formula & case & method & remark & result \\
\hline
the aqueous cleavage of the Ge-Ge bond of GeH2(GeH3)-GeH3 (a cluster model of germanium) by OH⁻ & 1 further explicit water, etchant at 1 mol/L, direct path with no adduct & PBE0-D3(BJ)/SMD//B3LYP-D4 & this method missed its lab check; the change with temperature is unreliable; with so few waters the barrier may be far off; ωB97M-V's barriers for Ge and SiGe are far above those from measured etch rates & log10 of the reaction rate per bond in 1/s from the Eyring equation at 80 °C with 1 M etchant -1.2 \\
dissociation of adsorbed Cu(hfac)(cod) into adsorbed Cu(cyclo[CH2CH2CHCHCH2CHCHCH])(hfac) and adsorbed H on Al-terminated θ-CuAl2(001) carrying 1.6 preadsorbed CH3CH(CH2)CH3 per nm² & 1.83 nm² cell, cod: 1,5-cyclooctadiene, hfac: hexafluoroacetylacetonate & optB88-vdW//rev-vdW-DF2 & the same calculation in rev-vdW-DF2 missed its lab check on clean surfaces' barriers; the surface itself rearranges; an adsorbed state may be short-lived; it may split as it lands; the layer has a lower arrangement that the search missed & activation energy from the adsorbed reactant 1.46 eV \\
amorphous In-Zn oxide (In:Zn = 5:1) & Zn atom (bonded to 4 O; 2.66 Å from the defect) at interstitial H (charge -1; as H on metal; nearest metals In at 1.9 Å, In at 2.0 Å, Zn at 2.7 Å, In at 3.2 Å and In at 3.4 Å) & HSE06 on r²SCAN geometries & such values missed their lab check; a learned potential made the glass; usually not the lowest form at this charge & ⁶⁷Zn quadrupolar coupling constant C_Q -13.7 MHz \\
amorphous Ga-Zn mixed oxide with a molar Ga-to-Zn ratio of 1:5 & O atom (neighbours Zn at 1.88 Å (which has 3 O), Zn at 1.96 Å (4 O), Zn at 2.00 Å (4 O), Zn at 2.08 Å (4 O)), quenched structure 4, no defects, broadening of 1 eV, energy axis shifted so the ZnO peak matches experiment & r²SCAN with half a core hole & not checked against measurements; a learned potential made the glass & absolute height of the 1st of 3 peaks in the oxygen K-edge absorption spectrum 0.90 Mb; σ_abs at O K-edge peak 2 of 3 1.33 Mb; oxygen K-edge X-ray absorption cross section at peak 3 of 3 0.68 Mb \\